Calculated properties

When ordered GeTe0.5S1.5 (C2, monoclinic) (under uniaxial strain of +1% in the [010] direction) is calculated with revTPSS, the mean electron mass is 0.47 electron masses. We ran r2SCAN on FeCo3Pt (P21/m) and found that its volume is 12.1 Å³ per atom.